* Zr₅Ta₃Co₂Ni₂ intermetallic (Cm): SOGGA11 density of states within about 0.4 eV of the Fermi energy 1.077 states/eV per atom
* lead cadmium tin telluride (PbCdSn₂Te₄) (P2/m), antimony substituting for lead (Sb_Pb), substituted fraction x = 1/4: BLYP theoretical energy separation between the highest filled and lowest empty states 0.000 eV
* WTaCN (112̄0) (P6̄m2), 7.3 Å slab: DFT (PBEsol) density of states within about 0.2 eV of the Fermi energy 0.557 states/eV per atom
* Ta₃W₂Fe intermetallic (P4/mmm), neutral tungsten monovacancy (V_W), supercell size: 24 atoms: r²SCAN+rVV10 density of states within about 0.4 eV of the Fermi energy 0.742 states/eV per atom, spin polarization P close to the Fermi level 10.54 %, net magnetic moment of the simulation cell (spin only) 3.366 μ_B, max. atomic spin moment m_s 1.809 μ_B
* beta-mercury tetraborate: HSE12s theoretical maximum gap around the Fermi energy 4.278 eV, theoretical energy separation between the highest filled and lowest empty states 3.872 eV
* Sn₂Zn₄Co₄SiGe (Imm2): DFT (PBEsol) mean atomic volume 15.2 Å3/atom
* SnPbSSe (C2/m): DFT (r2SCAN) (remark: doubtful: the gap is so narrow that the bands may be crossed or inverted) theoretical band gap 0.10 eV
* Cd₄Ac₄As₃PO₄ (I4mm): DFT (r2SCAN) mean atomic volume 22.0 Å3/atom
* Y₃Rh₂AuIn₃ intermetallic (P6̄2m), cadmium substituting for indium (Cd_In), Cd doping level: 5.56%: DFT (r2SCAN) (remark: doubtful: the k-mesh, or the interpolation on it, may be too coarse) unit-cell parameter a 7.598 angstrom, cell parameter along the c axis 3.912 angstrom
* Zr₂CSi (100) (Pmn2₁), 6.4 Å slab: DFT (r2SCAN) density of states within about 0.2 eV of the Fermi energy 0.397 states/eV per atom
* CaPS3 (R-3), neutral Ca interstitial, 40-atom cell, from the pure elements: TM (remark: doubtful: it includes the strain energy of another functional's geometry) defect formation enthalpy ΔH_f -0.67 eV
* silver orthothiophosphate (Ag₃PS₄) (Pmn2₁), bismuth substituting for sulfur (Bi_S) (site 2 of 3), substituted fraction x = 1/16: DFT (r2SCAN) unit-cell parameter a 7.712 angstrom, b-axis lattice constant 6.794 angstrom, cell parameter along the c axis 6.701 angstrom, average nearest-neighbor distance at the doped site 2.624 angstrom, volume change per atom 2.214 %